Computed values

monoclinic HfO$_{2}$, strontium-on-hafnium substitution next to a titanium-on-hafnium substitution, charge -2, atom: Ti with 6 O at 1.77 to 2.19 Å, part of the defect / r2SCAN ΔSCF (remark: such values missed their lab check, which had only other elements) / Ti 2p core-level binding energy shift relative to substitutional Ti on the Hf site in charge state 0 -0.62 eV / initial-state component of the Ti 2p XPS chemical shift, referenced to titanium substituting for hafnium in the 0 charge state -0.87 eV / Ti 2p XPS shift due to final-state effects (referenced to titanium substituting for hafnium in the 0 charge state) 0.25 eV